Simulation summary

Within PBEsol+DMFT, BHfRu3 (Pm-3m, cubic) is found to have a largest lasting moment of a d shell in the paramagnet of 0.092 μB, a largest instantaneous moment of a d shell of 1.487 μB and a mass enhancement of the quasiparticles of 1.175.

Within PBEsol+DMFT, Ru2Ti (Cmmm, orthorhombic) is found to have a largest lasting moment of a d shell in the paramagnet of 0.171 μB, a largest instantaneous moment of a d shell of 1.571 μB and a mass enhancement of the quasiparticles of 1.208.

Within PBEsol+DMFT, IrRu3Sc2 (R-3m, rhombohedral) (at the lattice parameters of Sc2Fe3Ir) is found to have a largest lasting moment of a d shell in the paramagnet of 0.100 μB, a largest instantaneous moment of a d shell of 1.516 μB and a mass enhancement of the quasiparticles of 1.121.

NbS3TeV (P3m1, trigonal) was studied in PBEsol+DMFT, where its largest lasting moment of a d shell in the paramagnet equals 0.661 μB, its largest instantaneous moment of a d shell equals 1.931 μB and its mass enhancement of the quasiparticles equals 1.481.

AuNi3Sn2 (P6/mmm, hexagonal) (at the lattice parameters of Ni3InSn2) was studied in PBEsol+DMFT, where its largest lasting moment of a d shell in the paramagnet equals 0.109 μB, its largest instantaneous moment of a d shell equals 0.977 μB and its mass enhancement of the quasiparticles equals 1.440.

Within PBEsol+DMFT, HfLiNi (I4mm, tetragonal) is found to have a largest lasting moment of a d shell in the paramagnet of 0.050 μB, a largest instantaneous moment of a d shell of 1.035 μB and a mass enhancement of the quasiparticles of 1.096.

CoBiS (Pmn21) (+2.25% biaxial strain in the (010) plane) was studied in PBEsol+DMFT, where its largest lasting moment of a d shell in the paramagnet equals 0.186 μB, its largest instantaneous moment of a d shell equals 1.396 μB and its mass enhancement of the quasiparticles equals 1.457.

Within PBEsol+DMFT, B2InLa2N2Ni (P-4m2, tetragonal) is found to have a largest lasting moment of a d shell in the paramagnet of 0.071 μB, a largest instantaneous moment of a d shell of 1.007 μB and a mass enhancement of the quasiparticles of 1.124.

HgMn3Te4 (P1, triclinic) (+3% [010] uniaxial strain) was studied in PBEsol+DMFT, where its largest lasting moment of a d shell in the paramagnet equals 4.815 μB and its largest instantaneous moment of a d shell equals 4.834 μB.

Within PBEsol+DMFT, TiTaIn2 (P4/mmm) is found to have a largest lasting moment of a d shell in the paramagnet of 0.409 μB, a largest instantaneous moment of a d shell of 1.685 μB and a mass enhancement of the quasiparticles of 1.302.

Within PBEsol+DMFT, MoSe3TeW (P3m1, trigonal) is found to have a largest lasting moment of a d shell in the paramagnet of 0.000 μB and a largest instantaneous moment of a d shell of 1.768 μB.

Within PBEsol+DMFT, Al3Ni2 (Immm, orthorhombic) is found to have a largest lasting moment of a d shell in the paramagnet of 0.044 μB, a largest instantaneous moment of a d shell of 0.946 μB and a mass enhancement of the quasiparticles of 1.149.

B4MnW (Immm, orthorhombic) was studied in PBEsol+DMFT, where its largest lasting moment of a d shell in the paramagnet equals 2.714 μB and its largest instantaneous moment of a d shell equals 3.098 μB.

Within PBEsol+DMFT, TiW2Co (Imm2) is found to have a largest lasting moment of a d shell in the paramagnet of 0.648 μB, a largest instantaneous moment of a d shell of 1.593 μB and a mass enhancement of the quasiparticles of 1.586.

Within PBEsol+DMFT, cubic perovskite strontium ferrate(IV) (+4.5% [001] uniaxial strain) is found to have a largest lasting moment of a d shell in the paramagnet of 3.726 μB and a largest instantaneous moment of a d shell of 3.890 μB.

Within PBEsol+DMFT, N4Nb2TaTi (P4mm, tetragonal) is found to have a largest lasting moment of a d shell in the paramagnet of 0.094 μB and a largest instantaneous moment of a d shell of 1.590 μB.